Computed values

We ran r²SCAN+U+rVV10 on CsMnCl4 (R-3) and found that its calculated Eg^dir is 1.25 eV.
We ran hybrid DFT (HSE06) on Dy₂SeS₂ (Immm, no. 71) (remark: 4f levels left out) and found that its calculated Eg^dir is 2.97 eV.
We ran r²SCAN+rVV10 on Pd(CN)2 (Fdd2) and found that its calculated Eg^dir is 3.20 eV.
We ran hybrid DFT (HSE06) on LiTaSiO₅ (Cc, no. 9) and found that its calculated Eg^dir is 5.59 eV.
When Li₂Yb₈O₉ (R3̄m, no. 166) is calculated with hybrid DFT (HSE06), the calculated Eg^dir is 0.76 eV.
We ran hybrid DFT (HSE06) on RhTeF (P6₃/mmc, no. 194) and found that its calculated Eg^dir is 2.39 eV.
When Fe₂O₃ (Cm, no. 8) is calculated with PBE+U, the calculated Eg^dir is 1.48 eV. Experimentally, Fe2O3 (corundum, R-3c) has a smallest direct gap of 2.58 eV (photoelectrochemical spectral response).
We ran PBE0 on WF₃ (Pm3̄m, no. 221) and found that its calculated Eg^dir is 4.65 eV and its density is 5.80 g/cm3.
When Mn2TiMoO6 (R3) is calculated with r²SCAN+U, the calculated Eg^dir is 1.48 eV.
When TaI₄Br (C2/m, no. 12) is calculated with optB86b-vdW, the calculated Eg^dir is 1.08 eV.
When KBa₂IO₆ (P2₁/c, no. 14) is calculated with DFT (PBE), the calculated Eg^dir is 2.70 eV.
When KErO₂ (R3̄m, no. 166) is calculated with hybrid DFT (HSE06) (remark: 4f levels left out), the calculated Eg^dir is 5.84 eV.
When Ra₂CdAs₂ (Ibam, no. 72) is calculated with hybrid DFT (HSE06), the calculated Eg^dir is 1.32 eV.
We ran hybrid DFT (HSE06) on Hg2O (P6122) and found that its calculated Eg^dir is 1.71 eV.
We ran hybrid DFT (HSE06) on ReTeCl (P1̄, no. 2) and found that its calculated Eg^dir is 1.70 eV.
When Cs₂TiI₆ (P3̄m1, no. 164) is calculated with hybrid DFT (HSE06), the calculated Eg^dir is 1.75 eV.
We ran hybrid DFT (HSE06) on Ba₃Er₂O₆ (Cmce, no. 64) (remark: 4f levels left out) and found that its calculated Eg^dir is 3.98 eV.
We ran hybrid DFT (HSE06) on Ba2ThGeO6 (Fm-3m) and found that its calculated Eg^dir is 5.97 eV.
When BAsO₃ (P2₁3, no. 198) is calculated with DFT (r2SCAN), the calculated Eg^dir is 5.50 eV.
We ran hybrid DFT (HSE06) on Ra₂AuBi (Fm3̄m, no. 225) and found that its calculated Eg^dir is 1.16 eV.
We ran DFT (PBE) on thiospinel Co₂MnS₄ and found that its calculated Eg^dir is 0.49 eV.
We ran hybrid DFT (HSE06) on BiAuTe₂ (P3m1, no. 156) and found that its calculated Eg^dir is 0.42 eV.
When TlAg2PO4 (I-42m) is calculated with hybrid DFT (HSE06), the calculated Eg^dir is 3.38 eV, the density is 7.00 g/cm3 and the decomposition energy (negative if stable) is -6 meV atom⁻¹.
When NiBr2Cl2 (P-3m1) is calculated with hybrid DFT (HSE06), the calculated Eg^dir is 1.23 eV.
We ran hybrid DFT (HSE06) on AlSi₃C₄H (P3̄m1, no. 164) and found that its calculated Eg^dir is 3.98 eV.
When AlWO4 (C2/m) is calculated with hybrid DFT (HSE06), the calculated Eg^dir is 2.39 eV, the calculated SOC-corrected band gap is 2.32 eV, the density is 7.73 g/cm3 and the decomposition energy (negative if stable) is -12 meV atom⁻¹. Experiment gives it a density of 7.69 g/cm³ (single crystal).
We ran r²SCAN+U on BaFeO₃ (C2/m, no. 12) and found that its calculated Eg^dir is 1.88 eV.
When Cu5Au4O11 (C2) is calculated with DFT (r2SCAN), the calculated Eg^dir is 0.22 eV.
When PaOF₃ (Cc, no. 9) is calculated with hybrid DFT (HSE06), the calculated Eg^dir is 5.04 eV.
When Gd₂AsF₃ (P3̄m1, no. 164) is calculated with DFT (r2SCAN), the calculated Eg^dir is 1.82 eV.
We ran hybrid DFT (HSE06) on CrNbVO₆ (Pc, no. 7) and found that its calculated Eg^dir is 2.72 eV and its density is 5.15 g/cm3.
When K2Ni3Te4 (R-3m) is calculated with DFT (PBE), the calculated Eg^dir is 0.30 eV.